Sc diffusion along the Rh(111)/Al-terminated α-Al₂O₃(0001) coincidence interface, matched at 3:1 surface cells, rotated by 30°, Al2O3 strained by -2.2% and -2.2% by DFT (r2SCAN) (remark: this method missed its lab check; an idealized interface; the cell's two interfaces act on each other across the thin layer) → E_m(Sc_Rh–V_Rh) along [1̄01] 1.99 eV, E_m(Sc_Rh–V_Rh) along [12̄1] 1.99 eV